Simulation summary

1. Ga12CuY2 in P4/nbm, No. 125: r²SCAN energy of formation -0.34 eV per atom